Computed values

Q: What does r2SCAN-D4//ωB97X-D3(BJ) give for the bimolecular gas-phase exchange TiHBr3 + SiH4 → TiH2Br2 + SiH3Br (remark: not checked against measurements; the saddle lies below the separated products)?
A: The activation enthalpy at 298 K relative to the separated reactants on the singlet surface is 88.1 kJ mol⁻¹.

Task: estimate the PBE0-D3(BJ)//ωB97X-D3(BJ) result for the gas-phase protolysis MoCp2Cl2 + N2H4 → Mo(NH2NH)CpCl2 + CpH (remark: the same calculation in ωB97M-V missed its lab check on activation energies; a far lower saddle may exist).
Answer: activation enthalpy at 298 K relative to the separated reactants on the singlet surface 67.5 kJ mol⁻¹

Q: What does PBE0-D3(BJ)//ωB97X-D3(BJ) give for the vapor-phase conversion of BBr3 and GeH3 into BBr2 and GeH3Br by an abstraction mechanism (remark: the same calculation in ωB97M-V missed its lab check on activation energies; the saddle lies below the separated products)?
A: The enthalpic barrier at 298 K from infinitely separated reactants along the doublet reaction path is 48.3 kJ mol⁻¹.

Q: What does r2SCAN-D4//ωB97X-D3(BJ) give for the gas-phase abstraction ZrF4 + SiCl3 → ZrF3 + SiCl3F (remark: the same calculation in ωB97M-V missed its lab check on activation energies; the saddle lies below the separated products)?
A: The enthalpic barrier at 298 K from infinitely separated reactants along the doublet reaction path is 18.6 kJ mol⁻¹.

Q: What does PBE0-D3(BJ)//ωB97X-D3(BJ) give for the bimolecular gas-phase exchange AlH(CH3)Cl + SiH4 → AlH2Cl + SiH3CH3 (remark: not checked against measurements)?
A: The activation enthalpy at 298 K relative to the separated reactants on the singlet surface is 84.6 kJ mol⁻¹.

Q: What does PBE0-D3(BJ)//ωB97X-D3(BJ) give for the gas-phase ligand exchange PtCl2(CO)2 + Ga(CH3)3 → Pt(CH3)Cl(CO)2 + Ga(CH3)2Cl (remark: not checked against measurements)?
A: The activation enthalpy at 298 K relative to the separated reactants on the singlet surface is 27.9 kJ mol⁻¹.

Task: estimate the PBE0-D3(BJ)//ωB97X-D3(BJ) result for the gas-phase abstraction ScCp2Cl + CH3 → ScCp2 + CH3Cl (remark: the same calculation in ωB97M-V missed its lab check on activation energies; the saddle lies below the separated products).
Answer: enthalpic barrier at 298 K from infinitely separated reactants along the doublet reaction path 86.4 kJ mol⁻¹

Task: estimate the r2SCAN-D4//ωB97X-D3(BJ) result for the gas-phase oxidative addition Ir(MeCp) + H2S → IrH(MeCp)(SH) (remark: the same calculation in ωB97M-V missed its lab check on activation energies; strong spin-orbit coupling is left out).
Answer: activation enthalpy at 298 K relative to the separated reactants on the singlet surface -135.1 kJ mol⁻¹